Computed values

Q: What does DFT-PBEsol give for Ge-site Rh (Rh_Ge) in zincblende Ge0.5Si0.5 (modeled as ordered, uncharged defect, 1 unpaired e⁻) (remark: rough, as its electronic state depends on the k-points)?
A: The on-site force constant of Rh (softest direction) is 14.1 eV/Å², the on-site force constant of Rh (intermediate direction) is 14.1 eV/Å² and the on-site force constant of Rh (stiffest direction) is 16.6 eV/Å².